Q: What does band alignment in G0W0 (on r2SCAN's bands) give for Hg$_2$(HF)(OH)$_2$F$_2$(0 0 1) (No. 4)?
A: The G0W0 ionization potential is 10.00 eV and the G0W0 electron affinity is 5.20 eV.

Task: estimate the r²SCAN result for Be$_5$Ge$_2$Si$_3$N$_{10}$(1 0 0) (No. 82).
Answer: surface formation energy 3.11 J/m^2

Task: estimate the r2SCAN+D4 result for the (11-1) surface of Ge2P2Se6 (P21/c).
Answer: surface formation energy 0.22 J/m^2

Q: What does r2SCAN+rVV10 give for SnMoO$_4$F$_2$ (No. 11)?
A: The crystallographic density D$_x$ is 5.30 g cm⁻³, the E$_{compound}$ − E$_{competing}$ phases is 45 meV/atom and the E$_{coh}$ is 5.02 eV/atom.

Q: What does r²SCAN give for a (0001) slab of cobalt molybdenum nitride (CoMoN$_2$) (No. 194)?
A: The surface formation energy is 1.90 J/m^2.

Q: What does r²SCAN give for KBa$_7$V$_4$O$_{16}$TeI (No. 8)?
A: The E$_{compound}$ − E$_{competing}$ phases is 66 meV/atom.

Q: What does the study of doping limits (r2SCAN, against HSE06's band edges) give for scandium aluminum carbide (ScAl$_3$C$_3$) (No. 194)?
A: The p-type doping limit above the VBM is -0.23 eV and the n-type doping limit (E$_{CBM}$ − E$_F$) is -0.94 eV.

Task: estimate the an optimally tuned hybrid (PBE-based, with a spin-orbit correction) result for barium lutetium copper sulfide (BaLuCuS$_3$) (No. 63).
Answer: calculated lowest direct band gap minus fundamental band gap from the optimally tuned hybrid 0.27 eV

Q: What does r2SCAN+rVV10 give for a (0 0 1) slab of rubidium calcium hafnium oxide (Rb$_2$CaHfO$_4$) (No. 57)?
A: The semilocal ionisation potential IP = E$_{vac}$ − E$_V$ is 1.46 eV and the EA (semi-local DFT) is -3.01 eV.

Task: estimate the r2SCAN+rVV10 result for calcium bismuth oxide (Ca$_{10}$Bi$_4$O$_3$) (No. 139).
Answer: cell volume per atom 24.1 Å^3/atom

Q: What does r²SCAN give for Zr$_{19}$O$_4$N$_{17}$ (No. 160)?
A: The crystallographic density D$_x$ is 6.87 g cm⁻³, the E$_{compound}$ − E$_{competing}$ phases is 66 meV/atom, the E$_{coh}$ is 7.18 eV/atom and the DOS(E$_F$) is 0.12 per eV per atom.

Task: estimate the r²SCAN result for the (10-12) surface of Zr2CN (P63/mmc).
Answer: workfunction 3.40 eV

Task: estimate the r²SCAN result for a (1 1 0) slab of ruthenium zirconium silicide (Ru$_2$ZrSi) (No. 225).
Answer: workfunction 4.01 eV

Task: estimate the r²SCAN result for lithium copper aluminum oxide (Li$_{15}$CuAl$_{16}$O$_{32}$) (No. 166).
Answer: E$_{ST}$ (hole) 1.28 eV and separation between the STH level and the top of the valence band 2.53 eV

Task: estimate the r²SCAN result for Zr$_{24}$SbO$_{47}$ (No. 1).
Answer: cell volume per atom 12.0 Å^3/atom

Q: What does a hydrogen-like model (on r2SCAN+rVV10's band mass) give for the point defect Al$_{\mathrm{Sn}}$ in beryllium tin nitride (BeSnN$_2$) (No. 33) (remark: a hydrogen-like estimate)?
A: The aluminum acceptor depth relative to the valence band edge is 0.07 eV and the depth of the defect's deepest level from the nearer band edge is 0.07 eV.